Computed values

Cd3S2Se (Pmn21), Al_Cd (next to 4 S), 1 out of 12 by DFT-LDA → calculated largest Eg near the Fermi energy 0.352 eV, calculated HOMO-LUMO energy gap ΔEHL 0.000 eV
Ni3Si4 (C2/m), (010) surface, 3.6 Å film by r2SCAN meta-GGA → near-Fermi-level density of states (DOS, window half-width ≈ 0.2 eV) 0.388 states/eV per atom
BaBi2O4 (C2/m), sheet, 1 layer by r2SCAN+D3(BJ) → conduction band minimum below the vacuum level 1.26 eV
MnFe3Ni(110) (I4mm), 5.9 Å thick film by r2SCAN meta-GGA (remark: doubtful) → E_surf 2.08 J m-2